Simulation summary

When orthorhombic Rb4AgCl5 (space group No. 71) is calculated with PW91, the conduction-band effective mass is 0.56 m_e. We ran r²SCAN on Mg2CdZn2Se5 (space group Imm2) and found that its conduction-band effective mass is 0.16 m_e. We ran PBE on trigonal Zr2HfO6 (space group No. 164) (at 10 GPa) and found that its conduction-band effective mass is 0.86 m_e. We ran WC on Sr2HfZrO6 (space group P4/mmm) (at 10 GPa) and found that its conduction-band effective mass is 0.45 m_e.